Simulation summary

[optB88-vdW] Hf3AlB8 (hafnium aluminum boride) (P6/mmm) (remark: doubtful: it includes the strain energy of another functional's geometry): energy relative to the composition-weighted average of HfB2 and AlB2 in their P6/mmm forms = 58.89 meV per atom